DFT results

Compound & Case & Method & Remark & Result \\
\hline
fcc-Rh(111)/C40-VSi$_2$(0001) interface & listed from the bottom up, matched at 3:1 surface cells, strained by up to 1.4%, close-packed rows parallel & PBEsol + Landauer transport & the same calculation in r2SCAN missed its lab check on sharp joins of pure metals; an idealized interface & area-normalized resistance 1.97 fΩ m²; mean probability of electron backscattering into the lower Rh for incidence from that side 87.0 %; ⟨R⟩ from the top VSi$_2$ side 28.2 %; G/A (Landauer) 0.2927 ×10¹⁵ S/m² \\
Σ21 (4-21)[11-2] symmetric tilt grain boundary in fcc Au & - & r²SCAN + Landauer transport & this method missed its lab check & area-normalized resistance 0.250 fΩ m²; mean electron reflectance 18.1 %; G/A (Landauer) 0.7244 ×10¹⁵ S/m² \\
7 atomic planes of Ti-terminated cubic (rock-salt) TiN(111) sandwiched between two bcc W(110) electrodes & listed from the bottom up, matched at 10:9:10 surface cells, strained by up to 1.3%, close-packed rows parallel & r²SCAN + Landauer transport & this method missed its lab check on sharp joins of pure metals; an idealized interface & area-normalized resistance 2.76 fΩ m²; mean electron reflectance 69.1 %; G/A (Landauer) 0.2509 ×10¹⁵ S/m² \\
the Σ15 (5-12)[11-2] symmetric tilt grain boundary in L12 Al3Sc & - & r²SCAN + Landauer transport & this method missed its lab check on pure metals' clean boundaries & area-normalized resistance 1.49 fΩ m²; mean electron reflectance 46.2 %; G/A (Landauer) 0.3098 ×10¹⁵ S/m² \\
the rock-salt ZrN(001) / bcc W(110) junction & listed from the bottom up, matched at 4:6 surface cells, strained by up to 1.8%, each crystal's close-packed rows turned from the last one's by 11° & PBEsol + Landauer transport & the same calculation in r2SCAN missed its lab check on sharp joins of pure metals; an idealized interface & area-normalized resistance 2.71 fΩ m²; mean probability of reflection for electrons arriving from the underlying ZrN 74.7 %; mean probability of electron backscattering into the upper W for incidence from that side 70.1 %; G/A (Landauer) 0.2667 ×10¹⁵ S/m² \\
NiSi (213) twin boundary (MnP type) & - & r²SCAN + Landauer transport & this method missed its lab check on pure metals' clean boundaries & area-normalized resistance 2.48 fΩ m²; mean electron reflectance 60.0 %; G/A (Landauer) 0.2417 ×10¹⁵ S/m² \\
Σ13 (111) twist grain boundary in fcc Cu & - & r²SCAN + Landauer transport & this method missed its lab check & area-normalized resistance 0.115 fΩ m²; mean electron reflectance 11.4 %; G/A (Landauer) 0.9890 ×10¹⁵ S/m² \\
the fcc Cu(111) / CrB-type HfAl(001) junction & listed from the bottom up, matched at 19:6 surface cells, strained by up to 1.7%, each crystal's close-packed rows turned from the last one's by 10° & PBEsol + spin-orbit coupling + Landauer transport & the same calculation in r2SCAN missed its lab check on sharp joins of pure metals; an idealized interface & area-normalized resistance 2.41 fΩ m²; mean probability of electron backscattering into the lower Cu for incidence from that side 78.0 %; ⟨R⟩ from the top HfAl side 40.2 %; G/A (Landauer) 0.2448 ×10¹⁵ S/m² \\
bcc Mo(110) / one sheet of 2H-MoS2 / bcc Mo(110) junction & listed from the bottom up, matched at 6:5:6 surface cells, strained by up to 1.5%, each crystal's close-packed rows turned from the last one's by 19° then 19°, taking the sheet's zigzag rows & PBEsol + Landauer transport & the same calculation in r2SCAN missed its lab check on sharp joins of pure metals; an idealized interface & area-normalized resistance 2.09 fΩ m²; mean electron reflectance 71.6 %; G/A (Landauer) 0.3423 ×10¹⁵ S/m² \\
the hcp Ru(0001) / 7.2 Cl atoms per nm² / CsCl-type RuAl(110) junction & listed from the bottom up, matched at 15:8 surface cells, strained by up to 2%, close-packed rows parallel & PBEsol + Landauer transport & the same calculation in r2SCAN missed its lab check on sharp joins of pure metals; an idealized interface; a lower structure may exist & area-normalized resistance 2.54 fΩ m²; mean probability of electron backscattering into the lower Ru for incidence from that side 81.2 %; ⟨R⟩ from the top RuAl side 77.1 %; G/A (Landauer) 0.3116 ×10¹⁵ S/m² \\
fcc Cu(111) / L12 Al3Sc(111) junction & listed from the bottom up, matched at 16:3 surface cells, strained by up to 0.5%, each crystal's close-packed rows turned from the last one's by 30° & r²SCAN + Landauer transport & this method missed its lab check on sharp joins of pure metals; an idealized interface & area-normalized resistance 1.59 fΩ m²; mean probability of electron backscattering into the lower Cu for incidence from that side 69.8 %; ⟨R⟩ from the top Al$_3$Sc side 37.3 %; G/A (Landauer) 0.3363 ×10¹⁵ S/m² \\
B20 CoSi(001) / 7 atomic planes of Ti-terminated rock-salt TiN(111) / B20 CoSi(001) junction & listed from the bottom up, matched at 5:12:5 surface cells, strained by up to 2.4%, each crystal's close-packed rows turned from the last one's by 7° then 7° & LDA + Landauer transport & the same calculation in r2SCAN missed its lab check on sharp joins of pure metals; an idealized interface; may not be converged; sensitive to the cell, as the crystal has few channels; its magnetic state is unsure & area-normalized resistance 44.4 fΩ m²; mean electron reflectance 77.1 %; G/A (Landauer) 0.01737 ×10¹⁵ S/m² \\
(1 1 0) fault in CsCl-type RuAl whose displacement vector moved from the antiphase value 1/2[1 $\bar{1}$ 1] to roughly [0.63 -0.63 0.5] & - & r²SCAN + Landauer transport & this method missed its lab check on pure metals' clean boundaries; it slid to another displacement vector as it relaxed & area-normalized resistance 1.69 fΩ m²; mean electron reflectance 69.8 %; G/A (Landauer) 0.4131 ×10¹⁵ S/m² \\
Σ33 (441)[1-10] symmetric tilt grain boundary in fcc Rh & - & LAK + Landauer transport & the same calculation in r2SCAN missed its lab check; a lower structure may exist; may depend on the cell's size & area-normalized resistance 0.386 fΩ m²; mean electron reflectance 47.3 %; G/A (Landauer) 1.225 ×10¹⁵ S/m² \\
Si substituting for Co at the asymmetric 61.9° grain boundary (1 -5 5)/(-7 -1 1) (Σ17) in fluorite CoSi2 & lowest arrangement found, 7.93 antisite atoms per nm² & PBEsol + Landauer transport & the same calculation in r2SCAN missed its lab check on pure metals' clean boundaries; a lower structure may exist; may depend on the cell's size; may not be converged & area-normalized resistance 2.66 fΩ m²; mean electron reflection probability for incidence from the (1 $\bar{5}$ 5) grain 68.2 %; mean electron reflection probability for incidence from the ($\bar{7}$ $\bar{1}$ 1) grain 68.0 %; G/A (Landauer) 0.2563 ×10¹⁵ S/m² \\
Σ51 (551)[1-10] symmetric tilt grain boundary in CsCl-type NiAl & - & LAK + Landauer transport & the same calculation in r2SCAN missed its lab check on pure metals' clean boundaries; may depend on the cell's size & area-normalized resistance 0.487 fΩ m²; mean electron reflectance 33.6 %; G/A (Landauer) 0.6888 ×10¹⁵ S/m² \\
interface between two C11b MoSi$_2$(110) slabs with an interlayer of 2.8 N atoms per nm² & listed from the bottom up, close-packed rows parallel & r²SCAN + Landauer transport & this method missed its lab check on sharp joins of pure metals; an idealized interface; sensitive to the cell, as the crystal has few channels & area-normalized resistance 2.55 fΩ m²; mean electron reflectance 22.3 %; G/A (Landauer) 0.08726 ×10¹⁵ S/m² \\
the fcc Ir(111) / 6.9 C atoms per nm² / fcc Ir(111) junction & listed from the bottom up, close-packed rows parallel, the two leads aligned & r²SCAN + Landauer transport & this method missed its lab check on sharp joins of pure metals; an idealized interface & area-normalized resistance 0.619 fΩ m²; mean electron reflectance 54.0 %; G/A (Landauer) 0.8720 ×10¹⁵ S/m² \\
asymmetric Σ3 [1$\bar{1}$0] tilt grain boundary with (7 7 $\bar{1}$1)/($\bar{5}$ $\bar{5}$ 13) boundary planes in fcc Al & - & LAK + Landauer transport & the same calculation in r2SCAN missed its lab check & area-normalized resistance 0.293 fΩ m²; mean electron reflection probability for incidence from the (7 7 $\bar{1}$1) grain 28.3 %; mean electron reflection probability for incidence from the ($\bar{5}$ $\bar{5}$ 13) grain 29.7 %; G/A (Landauer) 0.9873 ×10¹⁵ S/m² \\
asymmetric 12.7° tilt grain boundary about [110], (-6 6 7)/(-7 7 5) in bcc Mo & - & PBEsol + Landauer transport & the same calculation in r2SCAN missed its lab check & area-normalized resistance 0.487 fΩ m²; mean electron reflectance 37.9 %; G/A (Landauer) 0.7792 ×10¹⁵ S/m² \\
Σ29 (423)[11-2] symmetric tilt grain boundary in bcc Ta & - & r²SCAN + Landauer transport & this method missed its lab check & area-normalized resistance 0.687 fΩ m²; mean electron reflectance 54.2 %; G/A (Landauer) 0.7882 ×10¹⁵ S/m² \\
hcp Ru(0001) / 4 atomic planes of W2N (fcc metal with ordered N in half of its octahedral holes)(001) / hcp Ru(0001) junction & listed from the bottom up, matched at 15:5:15 surface cells, strained by up to 2.4%, each crystal's close-packed rows turned from the last one's by 4° then 4° & r²SCAN + Landauer transport & this method missed its lab check on sharp joins of pure metals; an idealized interface; a layer is distorted or partly rebuilt; a lower structure may exist & area-normalized resistance 2.56 fΩ m²; mean electron reflectance 81.3 %; G/A (Landauer) 0.3170 ×10¹⁵ S/m² \\
N-terminated rock-salt TaN(111) / L12 Al3Sc(111) junction & listed from the bottom up, matched at 13:4 surface cells, strained by up to 1.6%, each crystal's close-packed rows turned from the last one's by 14° & r²SCAN + Landauer transport & this method missed its lab check on sharp joins of pure metals; an idealized interface; a lower structure may exist & area-normalized resistance 3.88 fΩ m²; mean probability of reflection for electrons arriving from the underlying TaN 88.2 %; ⟨R⟩ from the top Al$_3$Sc side 63.7 %; G/A (Landauer) 0.1958 ×10¹⁵ S/m² \\
CsCl-type NiAl(110) / L12 Al3Sc(111) junction & listed from the bottom up, matched at 10:4 surface cells, strained by up to 0.6%, each crystal's close-packed rows turned from the last one's by 6° & LAK + Landauer transport & the same calculation in r2SCAN missed its lab check on sharp joins of pure metals; an idealized interface & area-normalized resistance 1.91 fΩ m²; mean probability of reflection for electrons arriving from the underlying NiAl 70.6 %; ⟨R⟩ from the top Al$_3$Sc side 44.3 %; G/A (Landauer) 0.3014 ×10¹⁵ S/m² \\
the (20-25)[1-210] symmetric tilt grain boundary in hcp Re & - & LAK + Landauer transport & the same calculation in r2SCAN missed its lab check; a lower structure may exist & area-normalized resistance 0.997 fΩ m²; mean electron reflectance 56.2 %; G/A (Landauer) 0.5642 ×10¹⁵ S/m² \\
Σ13 (431)[-111] symmetric tilt grain boundary in fluorite NiSi2 & - & PBEsol + Landauer transport & the same calculation in r2SCAN missed its lab check on pure metals' clean boundaries & area-normalized resistance 3.23 fΩ m²; mean electron reflectance 65.5 %; G/A (Landauer) 0.2028 ×10¹⁵ S/m² \\
bcc Mo(110) / fluorite AuAl2(110) junction & listed from the bottom up, matched at 4:1 surface cells, strained by up to 2.4%, close-packed rows parallel & r²SCAN + Landauer transport & this method missed its lab check on sharp joins of pure metals; an idealized interface & area-normalized resistance 2.27 fΩ m²; mean probability of electron backscattering into the lower Mo for incidence from that side 76.1 %; ⟨R⟩ from the top AuAl$_2$ side 56.1 %; G/A (Landauer) 0.2917 ×10¹⁵ S/m² \\
bcc-Mo(110)/fcc-Rh(111) heterostructure & listed from the bottom up, matched at 9:11 surface cells, strained by up to 2.2%, each crystal's close-packed rows turned from the last one's by 5° & LAK + Landauer transport & the same calculation in r2SCAN missed its lab check; an idealized interface & area-normalized resistance 1.02 fΩ m²; mean probability of electron backscattering into the lower Mo for incidence from that side 45.5 %; mean probability of electron backscattering into the upper Rh for incidence from that side 74.3 %; G/A (Landauer) 0.5873 ×10¹⁵ S/m² \\
(20-21) twin boundary in WC-type WC & - & PBEsol + Landauer transport & the same calculation in r2SCAN missed its lab check on pure metals' clean boundaries & area-normalized resistance 9.27 fΩ m²; mean electron reflectance 74.0 %; G/A (Landauer) 0.07984 ×10¹⁵ S/m² \\
hcp Os bicrystal boundary of symmetric tilt type, GB plane (10$\bar{1}$5), tilt axis [1$\bar{2}$10] & - & LAK + Landauer transport & the same calculation in r2SCAN missed its lab check & area-normalized resistance 0.996 fΩ m²; mean electron reflectance 59.1 %; G/A (Landauer) 0.5937 ×10¹⁵ S/m² \\
the rock-salt TiC(001) / hcp Ru(0001) junction & listed from the bottom up, matched at 10:15 surface cells, strained by up to 1.3%, each crystal's close-packed rows turned from the last one's by 4° & LAK + Landauer transport & the same calculation in r2SCAN missed its lab check on sharp joins of pure metals; an idealized interface & area-normalized resistance 5.64 fΩ m²; mean probability of reflection for electrons arriving from the underlying TiC 56.9 %; mean probability of electron backscattering into the upper Ru for incidence from that side 92.2 %; G/A (Landauer) 0.1321 ×10¹⁵ S/m² \\
asymmetric 33.6° grain boundary (-2 -13 5)/(-3 -3 2) (Σ33) in CsCl-type OsAl & - & PBEsol + spin-orbit coupling + Landauer transport & the same calculation in r2SCAN missed its lab check on pure metals' clean boundaries; a form of nearly equal energy has another resistance & area-normalized resistance 1.26 fΩ m²; mean electron reflection probability for incidence from the ($\bar{2}$ $\bar{1}$3 5) grain 60.6 %; mean electron reflection probability for incidence from the ($\bar{3}$ $\bar{3}$ 2) grain 61.2 %; G/A (Landauer) 0.4842 ×10¹⁵ S/m² \\